Crystal	Space group	System	Method	Remark	ΔE_sub [eV]
α-Cr₂Ti	-	rhodium-for-titanium substitution (Rh_Ti), 1-in-8 replacement	r2SCAN+rVV10	-	0.6
Y₂Mg₃Si₃N₈	#6	aluminum-for-silicon substitution (Al_Si) (site 2 of 2), 1-in-6 replacement	PBEsol	-	1.4
LaRhC2	P41	Pd substituting for Rh, 1 in 8	r²SCAN	-	0.6
Sn₂GeSi₉	#25	phosphorus-for-silicon substitution (P_Si) (site 4 of 9), 1-in-36 replacement	PET-OMAD-S (machine-learned potential)	-	0.2
C15 Cr₂Nb	#227	lead-for-niobium substitution (Pb_Nb), 1-in-8 replacement	HSE06	-	1.2
orthorhombic zinc silicon nitride	-	bismuth-for-zinc substitution (Bi_Zn), 1-in-8 replacement	PBEsol	-	5.2
Ni₃RuLa₂	#166	calcium-for-lanthanum substitution (Ca_La), 1-in-8 replacement	PET-OMAD-S (machine-learned potential)	-	1.0
Y3ZrAs4	Cmmm	Zn substituting for As (next to 4 Y and 2 Zr), 1 in 16	PET-MAD-S 1.6 (machine-learned potential)	-	3.4
ZnCo₃C	#166	gallium-for-zinc substitution (Ga_Zn), 1-in-7 replacement	r²SCAN	doubtful: the cells may be in different spin or electronic states, so their differences needn't come from the stated change	-0.3
In₂AgNaTe₄	#82	lead-for-silver substitution (Pb_Ag), 1-in-4 replacement	r2SCAN+rVV10+SOC	doubtful: it includes the strain energy of another functional's geometry	1.0
YRu4P2	P42/mnm	Cu substituting for Ru, 1 in 16	r2SCAN+rVV10	-	0.5
Ca₃SiO	#74	phosphorus-for-oxygen substitution (P_O), 1-in-6 replacement	r²SCAN	-	6.2